Calculated properties

orthorhombic EuPd (Cmcm)
functional: PBEsol+SOC
remark: doubtful: the average over energy may be far from the value at the Fermi level itself, and can even change the other way
N(E) within ~0.2 eV of EF: 3.393 states/eV per atom

tetragonal VNbWRu3 (P4mm)
functional: LDA
N(E) within ~0.2 eV of EF: 0.978 states/eV per atom

orthorhombic Ge5Si4C (Imm2), (001)-plane biaxial strain: +1.5%
functional: GGA-PBEsol
N(E) within ~0.2 eV of EF: 0.086 states/eV per atom
ΔE vs. the undeformed cell: 4.054 meV per atom
average of the two in-plane principal stresses (tension taken as positive): 2.282 GPa

tetragonal RuCo3 (P4/mmm), in the unit cell of FeCo3
functional: MGGAC
N(E) within ~0.2 eV of EF: 0.801 states/eV per atom
spin polarization near the Fermi level: -46.67 %
max. atomic spin moment ms: 2.160 μ_B

FePt5Zn4 (P4/mmm)
functional: HSE
N(E) within ~0.2 eV of EF: 0.228 states/eV per atom
spin polarization near the Fermi level: -16.44 %
max. atomic spin moment ms: 3.580 μ_B

tetragonal Ti6InGaN2 (P4/mmm)
functional: r²SCAN
remark: doubtful: the average over energy may be far from the value at the Fermi level itself, and can even change the other way
N(E) within ~0.2 eV of EF: 0.929 states/eV per atom

hexagonal ScTaPt4Ga2 (P-6m2), P = 9 GPa
functional: LDA
N(E) within ~0.2 eV of EF: 0.441 states/eV per atom

trigonal Rh3NiGa2 (P-3m1)
functional: r²SCAN
N(E) within ~0.2 eV of EF: 0.502 states/eV per atom
spin polarization near the Fermi level: -62.93 %
max. atomic spin moment ms: 1.019 μ_B

tetragonal MgSc2Fe (P4/mmm)
functional: WC
N(E) within ~0.2 eV of EF: 0.474 states/eV per atom

monoclinic CrMnSe4 (C2/m)
functional: optPBE-vdW
N(E) within ~0.2 eV of EF: 0.395 states/eV per atom
spin polarization near the Fermi level: 61.69 %
max. atomic spin moment ms: 3.041 μ_B

orthorhombic Ta2Zn (Fmmm), +1% [010] uniaxial strain
functional: GGA-PBEsol
N(E) within ~0.2 eV of EF: 0.785 states/eV per atom
Fermi velocity averaged over the Fermi surface: 4.532 10⁵ m/s
ΔE vs. the undeformed cell: 0.858 meV per atom
σ_uniaxial (tensile > 0): 1.668 GPa

A15 niobium-tin, +2.4% [001] uniaxial strain
functional: r²SCAN
N(E) within ~0.2 eV of EF: 1.132 states/eV per atom
ΔE vs. the undeformed cell: 1.021 meV per atom
σ_uniaxial (tensile > 0): 2.941 GPa